DFT results

amorphous Ga-Zn-O with Ga:Zn = 1:1, O atom (bonded to 2 Ga and 1 Zn; 3.07 Å from the defect) at an O vacancy holding one H (charge +1; as H on metal; the missing O was bonded to 2 Ga and 1 Zn; nearest metals Ga at 1.8 Å, Ga at 2.7 Å, Zn at 3.0 Å, Zn at 3.5 Å and Ga at 3.6 Å)
functional: HSE06 on r²SCAN geometries
remark: such values missed their lab check; a learned potential made the glass
¹⁷O NMR quadrupolar coupling parameter C_Q: 5.64 MHz

monoclinic ZrO2(-111) hydroxylated to 4.5 bridged OH groups/nm², Cl atom (bonded to Cl, and to Zr of the surface; accepting an H bond from O) of intact adsorbed Cl2, coverage 0.75 per nm²
functional: r²SCAN on r²SCAN+rVV10 geometries
remark: at best metastable, as a reacted form is lower; a bond of the surface opens; less sure, as electrons probably drifted into a level that the hole pulls down
final-state partial charge on Cl from Bader analysis, including the charge of the core hole: 0.11 e
adsorbate's uptake of Bader electrons in response to core ionisation (overstates the charge transfer): 0.39

TiCpCl adsorbed on Si/Ti-terminated C54-TiSi2(131) (axes a < b < c)
functional: rev-vdW-DF2
maximum C–C bond distance in the adsorbate: 1.44 angstrom
Ti–Cl bond distance in the adsorbate: 2.46 angstrom

a shorted capacitor of polar (Pca21) Hf0.5Zr0.5O2 (001) between Mo(110) electrodes, 8 cation planes thick, ordered alloy, bcc Mo strained to fit the film, abrupt single-domain model, polarization counted from cubic fluorite, with Zr in place of all the outermost cations at its top interface, polarized away from the top interface
functional: PBEsol on r²SCAN+rVV10 geometries
remark: not checked against measurements
top-contact Schottky barrier for electrons minus that of the stoichiometric contact: 0.22 eV